DFT results

Al3Cu [Pm-3m] / DFT-PBE / density of states within about 0.2 eV of the Fermi level: 0.352 states/eV per atom / shear modulus (Hill average): 37.79 GPa / Young's modulus (Hill average): 99.95 GPa / Poisson's ratio (Hill average): 0.322 / longitudinal speed of sound in a polycrystal: 6.043 km/s / transverse speed of sound in a polycrystal: 3.094 km/s
ordered W0.5Mo0.5Si2 [C2/m], -1% biaxial strain parallel to (001) / PW91 / density of states within about 0.2 eV of the Fermi level: 0.083 states/eV per atom